Simulation summary

1. ZrIn in P4/mmm: DFT-r2SCAN reflectance at 450 nm 45 %, reflectance at 550 nm 44 %, reflectance at 633 nm 48 %, reflectance at 650 nm 48 %
2. CaPtGe2 in Cmcm: DFT-r2SCAN reflectance at 450 nm 41 %, reflectance at 550 nm 38 %, reflectance at 633 nm 40 %, reflectance at 650 nm 41 %